Computed values

* a hole in corundum Ga2O3 at strains of +3% and +1%: PBEsol with a tuned U self-localisation energy 1.14 eV, activation energy for hopping 0.332 eV, optical trap depth 2.79 eV
* La2Sb(001) surface in I4/mmm: GGA-PBE E_vac − EF 2.41 eV
* ⅔ CN + ⅓ As on the Si face of 3C-SiC(111) at −0.5% strain: GGA-PBEsol (remark: counted from the hydrogen-terminated face) change in surface stress -1.56 N/m
* Ca4Bi2Se in Cc, interstitial H: the study of a defect (r2SCAN+rVV10, against HSE06's band edges) formation energy of the defect with the Fermi level at mid-gap, under growth conditions that favour it 0.50 eV
* SiC: 4H-SiC with 2 Al, 1 C and 1 N added, and 2 Si removed, in charge state −2, structure b8331a: PBEsol net change in energy since the start -4.46 eV
* Ru4AcB4(110) surface in P4_2/n, alternative termination: r²SCAN E_vac − EF 2.89 eV
* ditellurium iodide in P2_1/m: r2SCAN+rVV10 ρ 5.76 g/cm3, cohesive energy (E_coh) 2.16 eV per atom, density of states at the Fermi level 0.157 per eV per atom; vs lab value: Te2I (Pnma): density 5.88 g/cm³ (single crystal, X-ray density, X-ray diffraction)
* Ba2(BH4)P in P63mc: r²SCAN ρ 3.59 g/cm3, cohesive energy (E_coh) 3.63 eV per atom